Computed values

Compound, Case, Functional, Result
gaseous NbOCl, name: chlorooxoniobium, ωB97M-V//ωB97X-D3(BJ), Nb 4d share of the orbital emptied by vertical ionization 84 %; Cl 3p share of the orbital emptied by vertical ionization 9 %; share of the orbital emptied by vertical ionization that lies outside the free atoms' occupied shells 6 %; root-mean-square radius of the orbital emptied by vertical ionization 1.4 Å
gaseous Nb(NtBu)(NEt2)2, name: (tert-butylimido)bis(diethylamido)niobium, ωB97M-V//ωB97X-D3(BJ), Nb 4d share of the orbital emptied by vertical ionization 67 %; Nb 5s share of the orbital emptied by vertical ionization 24 %; N 2p share of the orbital emptied by vertical ionization 4 %; root-mean-square radius of the orbital emptied by vertical ionization 1.6 Å